{"formula": "baddeleyite (zirconium(IV) oxide)", "case": "Al dopant on a Zr site, charge +1, spin 1, about C1 symmetry, nucleus: O with 3 Zr at 2.03 to 2.21 Å, 2.73 Å from the atom with the most spin", "xc": "hybrid DFT (HSE06)", "remark": "a lower, rearranged state exists", "p-projected spin magnetization within the atom's PAW sphere [electrons]": 0.045}
{"formula": "monoclinic hafnium(IV) oxide", "sg": "P21/c", "case": "complex of an Al dopant on a Hf site and the H interstitial, charge +1, spin 1/2, about C1 symmetry, nucleus: O with 1 Al at 1.99 Å and 3 Hf at 2.21 to 2.61 Å, 2.47 Å from the atom with the most spin", "xc": "hybrid DFT (HSE06)", "remark": "a lower, rearranged state exists", "p-projected spin magnetization within the atom's PAW sphere [electrons]": 0.100}
{"formula": "quartz (silicon(IV) oxide)", "sg": "P3221", "case": "complex of the F interstitial and the H interstitial, charge -1, spin 1/2, about C1 symmetry, nucleus: O with 2 Si at 1.57 to 1.68 Å, 2.43 Å from the atom with the most spin", "xc": "hybrid DFT (HSE06)", "remark": "this charge is never the stable one", "p-projected spin magnetization within the atom's PAW sphere [electrons]": 0.037}
{"formula": "β-trisilicon tetranitride", "sg": "P63/m", "case": "complex of a B dopant on a Si site and a N vacancy, charge -1, spin 1/2, on the N site with 3 Si at a mean 1.73 Å, about Cs symmetry, nucleus: N with 3 Si at 1.71 to 1.78 Å, 1.78 Å from the atom with the most spin", "xc": "hybrid DFT (HSE06)", "remark": "this charge is never the stable one", "p-projected spin magnetization within the atom's PAW sphere [electrons]": 0.012}